First-principles data

r2SCAN meta-GGA gives Al3Hg3S3IBr2 [P31m, trigonal] a bulk modulus B_0 of 18 GPa.
PET-OMAD-S (machine-learned potential) predicts that Ir4Sb4TeSe3 [R3] has a bulk modulus B_0 of 135 GPa.
SevenNet-0 (machine-learned potential) gives PtMo2HfS8 [C2/m, monoclinic] a bulk modulus B_0 of 41 GPa.
SOGGA11 predicts that ordered Sc0.5In0.5N [P4/nmm, tetragonal] has a bulk modulus B_0 of 197 GPa.